DFT results

compound & system & functional & remark & result \\
\hline
*CCHCHCHO → *CCHCHCO + *H over Ru(10$\bar{1}$1) & - & harmonic transition-state theory on r2SCAN+rVV10//rev-vdW-DF2 & the same calculation in rev-vdW-DF2 missed its lab check on barriers & log10 of the forward rate constant in s⁻¹ (200 °C) 11.4; log10 of the forward rate constant in s⁻¹ (300 °C) 11.7; log10 of the forward rate constant in s⁻¹ (400 °C) 11.9; log10 of the backward rate constant in s⁻¹ (300 °C, per site at unit coverages) 6.0 \\
silicon & complex formed by a substitutional C dopant and a substitutional As dopant (C$_{\mathrm{Si}}$–As$_{\mathrm{Si}}$), net spin 1 μB at charge 0 and 0 μB at charge -1 & DD-r2SCAN & the pair isn't bound at some charges; such barriers missed their lab check, and real ones can be far lower & classical capture barrier from the configuration-coordinate curves (electron capture at charge 0) 0.03 eV; Marcus capture barrier (electron capture at charge 0) 0.02 eV; Marcus capture barrier (hole capture at charge -1) 1.08 eV \\
Si$_{52}$N$_{56}$H$_{16}$ model of Si-rich a-SiN:H with 13% hydrogen content & reaction Si-N + HF → Si-F + H-N of one molecule with one Si-N bond, at one 1.75 Å bond picked as typical, with the attacked Si bonded to 4 N, and the leaving N to 3 Si at angles of 118° and 127° to the bond & PBE0-D3(BJ) on r2SCAN+rVV10 geometries & the same calculation in r2SCAN+rVV10 missed its lab check on reaction energies; the glass is a bond-switching model; the attacked bond doesn't fully break & reaction energy (from the free gas and the empty glass, negative if favourable) 0.71 eV \\
the gas-phase dissociative electron attachment e⁻ + Nb(NtBu)Br2 → NbBr2⁻ + NtBu & - & PBE0-D3(BJ)//ωB97X-D3(BJ) & not checked against measurements; a ground state's spin is unsure & thermochemical threshold energy at 0 K 3.56 eV \\
freestanding (111)-oriented HfO$_2$ thin film 5 cation layers thick, cut from the ferroelectric orthorhombic Pca2_1 phase & polar axis c, with 1 H2O taken up on each face per 45 Å² cell & one-shot HSE06 on r2SCAN+rVV10 orbitals and geometries & not checked against measurements & energy of the crystal that it was cut from relative to the bulk monoclinic (P21/c) phase 71.9 meV per cation \\
amorphous In-Ga-Zn oxide (In:Ga:Zn = 1:1:2) & Ga atom (neighbours O at 1.83, 1.83, 1.85 and 1.89 Å; nearest metal Ga at 2.87 Å; 2.71 Å from the defect) at interstitial H (charge 0; as H on metal; nearest metals Zn at 1.8 Å, Ga at 2.7 Å, Zn at 2.9 Å, In at 2.9 Å and In at 3.2 Å) & DFT-r2SCAN & a learned potential made the glass; the structure isn't a minimum in HSE06; this form is never the stable one in HSE06 & net s spin on the atom (in its PAW sphere) -0.001 electrons; net p spin on the atom (in its PAW sphere) -0.002 electrons; net d spin on the atom (in its PAW sphere) 0.000 electrons \\
Si2H6 adsorbed on Ru/Si-terminated CsCl-type RuSi(110) & - & rev-vdW-DF2 & an adsorbate has partly split & zero-point energy change on adsorption 0.03 eV; net Bader charge on the adsorbate 0.30 e; work function change on adsorption (one adsorbate per 0.97 nm²) -0.17 eV; highest harmonic wavenumber of the adsorbate 2116 cm-1 \\
amorphous Ga-Zn oxide (Ga:Zn = 2:1) & O atom (bonded to 2 Ga and 1 Zn; 3.95 Å from the defect) at an O vacancy holding one H (charge -1; as H on metal; the missing O was bonded to 2 Ga and 1 Zn; nearest metals Ga at 1.4 Å, Zn at 1.5 Å, Ga at 2.1 Å, Zn at 3.1 Å and Ga at 3.3 Å) & LAK on r2SCAN geometries & such values missed their lab check; a learned potential made the glass; metals trap two of the electrons, and in HSE06 such forms are almost never as stable as charge +1 & quadrupole coupling C_Q of ¹⁷O 5.61 MHz \\
antipolar orthorhombic (Pbca) Hf0.5Zr0.5O2 with Ge on 6.25% of the cation sites and uncompensated vacancies on 3.12% of the O sites & stress-free, one quasi-random Hf15Zr15Ge2O62 cell & r2SCAN+rVV10 & not checked against measurements & shortest edge of the pseudocubic cell 5.001 Å; middle edge of the pseudocubic cell 5.089 Å; longest edge of the pseudocubic cell 5.252 Å \\
clean molybdenum (110) surface & reaction [C4H9S]* + Mo(PhEt)2 → [C4H9S]Mo(PhEt)* + PhEt (Mo(PhEt)2 = bis(ethylbenzene)molybdenum) at a full inhibitor layer of butanethiol (bound by BuSH → C4H9S* + ½ H2; 5.9 per nm²), 1.54 nm² cell & optB88-vdW//r2SCAN+rVV10 & not checked against measurements; a structure isn't fully relaxed; from a constrained structure, not a true saddle; its electronic state is in doubt & transition-state energy (relative to the separated reactants) 7.52 eV \\
amorphous In-Ga-Zn oxide (In:Ga:Zn = 2:2:1) & O atom (of a hydroxyl; neighbours In at 2.20 Å (which has 5 O), In at 2.32 Å (4 O), In at 2.33 Å (6 O); H at 1.021 Å; 1.02 Å from the defect) at interstitial H (charge -1; as a hydroxyl; nearest metals In at 2.5 Å, In at 2.7 Å, Ga at 2.8 Å, In at 2.8 Å and In at 2.9 Å) & LAK ΔSCF on r2SCAN geometries & a learned potential made the glass; metals trap two of the electrons, and in HSE06 such forms are almost never as stable as charge +1; without the cell's charged background, about 0.2 eV higher per unit of positive charge & core-level O 1s binding-energy shift (relative to its element's mean in the defect-free film) 0.86 eV \\
adsorbate-free W(110) & O atom (in Cl3MoO; bonded to Mo, and to W of the surface) of the adsorbed product of the step MoOCl4 → MoOCl3* + Cl*, coverage 0.88 per nm² & RPBE ΔSCF on r2SCAN+rVV10 geometries & its lab check passed, but had no case like this; not fully relaxed in its magnetic state; the product may have lower forms & core-level O 1s binding energy (from the Fermi level, calibrated to one measured line) 529.99 eV \\